First-principles data

Sc7PtSb3Te3 [R3]
functional: r2SCAN
density: 5.97 g/cm³
energy above competing phases: 76 meV/atom
cohesive energy: 4.65 eV/atom
states at Fermi level: 0.42 per eV per atom

O₂₄PtW₇ [P-1]
functional: r2SCAN+U
density: 7.52 g/cm³
energy above competing phases: 75 meV/atom

Ge₅S₆Tl₂ [P2₁/c]
functional: HSE06
computed band gap: 1.12 eV

AlB2-type tantalum diboride
functional: r2SCAN+rVV10
net magnetic moment: 0.00 μB per atom

Ca₄HfP₂Se₃ [R-3m]
functional: r2SCAN+rVV10
density: 4.50 g/cm³
energy above competing phases: 41 meV/atom
cohesive energy: 5.02 eV/atom

Ca₂O₁₆RbTh₂Ti₄V [C2/c]
functional: HSE06
computed band gap: 1.45 eV

GeNi₂Sb [P-6m2]
functional: r2SCAN
volume: 15.4 Å³ per atom

Al₇Ta₄Th₂ [R-3m]
functional: r2SCAN
formation energy: -0.30 eV per atom